Computed values

formula  space group  case  functional  remark  highest phonon wavenumber at q = 0 (without LO–TO splitting) [cm⁻¹]
B₆Sb₅P  P31m, no. 157  under +3% shear between [112̄0] and [0001]  DFT (PBEsol)  without LO-TO splitting  698